DFT results

Formula; Space group; System; Method; Strain normal to the (11-20) plane [%]
Ru6MoTi; P-6m2, no. 187; (11-20) biaxial strain, ε = -1.6%; PBEsol; 1.701
GaN; -; (11-20) biaxial strain, ε = -1.5%; PBE; 0.979